B3LYP-D4/C-PCM predicts that the second transition state in the aqueous oxidation of the Ga-As bond of Ga(OH)2(H2O)-AsH2 (a cluster model of GaAs) by H2O2 with H3O⁺ (3 further explicit waters, etchant at 1 mol/L, its parts already together, multistep oxidation; at this point: Ga-O forms, As-O forms, Ga-As breaks, O-O breaks and 2 H transfers) has a Ga–As(leaving group) distance of 2.501 Å, a magnitude of the unstable-mode frequency of 492 cm^-1, a d(Ga–O) of the forming bond of 2.164 Å and an angle of the bond being formed to the leaving-group bond of 89 degrees.